Computed values

We ran TM on HfTiRuFe [P4mm] and found that its density of states within about 0.2 eV of the Fermi level is 0.278 states/eV per atom.
When Y2Pd3ZnSi4 [P-4m2] (biaxial ε∥ = -1%, (001) plane) is calculated with DFT-r2SCAN, the density of states within about 0.2 eV of the Fermi level is 0.298 states/eV per atom and the mean in-plane stress, positive in tension is -0.389 GPa.
When CaCuO2 [Cmmm] (under an applied pressure of 16 GPa) is calculated with vdW-DF2, the density of states within about 0.2 eV of the Fermi level is 0.264 states/eV per atom.
When Cu2GeSTe2 [Imm2] (applied [100]–[010] shear of +2.25%) is calculated with DFT-PBEsol, the density of states within about 0.2 eV of the Fermi level is 0.263 states/eV per atom, the energy relative to the unstrained cell is 0.670 meV/atom and the shear stress is 0.409 GPa.